Computed values

## TeAsI (P21/m), sheet, 2 layers
HISS+SOC results
calculated band gap Eg: 1.52 eV

## Ni3Sn2Sb(100) slab (Cmcm, orthorhombic), film 11.8 angstroms in thickness
EV93 results
calculated band gap Eg: 0.00 eV

## Hf3CoNi2Al3 (P-62m, hexagonal)
hybrid DFT (HSE06) results
calculated band gap Eg: 0.00 eV

## CaMgAu5 (I-4m2, tetragonal)
BEEF-vdW results
calculated band gap Eg: 0.00 eV